First-principles data

[HSE06 hybrid DFT] triclinic Ag4Al3GaTe8 (P1): average bond length from Al to its 4 closest atoms = 2.636 Å
[HSE06 hybrid DFT] monoclinic Ga6AlInAs7Sb (Cm): average bond length from Al to its 4 closest atoms = 2.481 Å, average bond length from In to its 4 closest atoms = 2.635 Å
[HSE06 hybrid DFT] AlIn3Ga6P10 (P1): average bond length from Al to its 4 closest atoms = 2.374 Å
[HSE06 hybrid DFT] MgAlGaTe4 (C2): average bond length from Al to its 4 closest atoms = 2.629 Å